{"compound": "anatase TiO2:Y (2 Y replacing Ti, 1 O vacancy, 24-formula-unit cell)", "system": "most stable of the arrangements considered, mechanically free, symmetry Pm", "method": "r²SCAN+rVV10", "remark": "not checked against measurements", "length of the shortest bond to any titanium atom [Å]": 1.745, "maximum deviation of titanium from its ideal crystallographic position [Å]": 0.30, "length of the shortest bond to any yttrium atom [Å]": 2.124}